DFT results

Crystal	Symmetry	Theory	Electron band mass [m0]
CaLuIO₆	P3̄1c, No. 163	DFT (r2SCAN)	0.71
Ag2SiS3	C2/c	DFT (r2SCAN)	0.23
MgZnNiF₆	P3̄1c, No. 163	r2SCAN+U	40.00
SrMnF₆	R3̄, No. 148	r2SCAN+U	7.50
Y₃ONS₂	C2/m, No. 12	DFT (r2SCAN)	1.10
CsTlAs	C2/m, No. 12	r2SCAN+rVV10	0.24
NH₄LuCl₄	C2/c, No. 15	r2SCAN+rVV10	5.80
Rb3K(CO3)2	P-3m1	DFT (r2SCAN)	0.57
RbCdAuSe₂	Cmme, No. 67	r2SCAN+rVV10	0.37
FrNH₂	P2₁/m, No. 11	DFT (r2SCAN)	0.33
Zr₂Ni₂InSb	I4̄2d, No. 122	DFT (r2SCAN)	0.63
MgSiF6	Fm-3m	DFT (r2SCAN)	0.59
Rb₂Sr(CO₃)₂	R3̄m, No. 166	DFT (r2SCAN)	0.66
Ag3SbF12	P-1	DFT (r2SCAN)	0.71
Na3Sr3Bi2P	P-62m	r2SCAN+rVV10	0.14
LiCa2ReN4	P21/m	DFT (r2SCAN)	0.94
C₂H₃KN₄O₄	P2₁/c, No. 14	r2SCAN+rVV10	20.00
C20H14N4	P-1	r2SCAN+rVV10	4.90
In2CrGeSe6	C2/c	r2SCAN+rVV10	1.70
Pm₃OSF₅	Pm, No. 6	DFT (r2SCAN)	0.69
CsNd2Ag3Te5	Cmcm	r2SCAN+rVV10	0.52
CsRbV₂O₆	C2/c, No. 15	DFT (r2SCAN)	3.60
NaMgCoH₆	F4̄3m, No. 216	DFT (r2SCAN)	0.65
Na₃ZrV₂Se₆	C2/m, No. 12	DFT (r2SCAN)	35.00
C12H9ClN2O	P-1	r2SCAN+rVV10	4.00
Rb2TiBr5Cl	I4mm	r2SCAN+rVV10	2.60
RhSnSbO₆	P4₂nm, No. 102	DFT (r2SCAN)	0.46
C₁₃H₁₈N₄O₃	C2/c, No. 15	r2SCAN+rVV10	5.10
SrB₂Se₄	Cc, No. 9	DFT (r2SCAN)	1.20
NiPdF₆	R3̄, No. 148	r2SCAN+U	3.90
Sr₃Fe₂N₄	Pnna, No. 52	DFT (r2SCAN)	14.00
LiGa(CO₃)₂	R3̄, No. 148	DFT (r2SCAN)	0.86